[LDA] NbTaCN in I-4m2 (remark: doubtful: it includes the strain energy of another functional's geometry): Nb2CN–Ta2CN mixing energy (P4/mmm endmembers as reference) = -6.639 meV atom⁻¹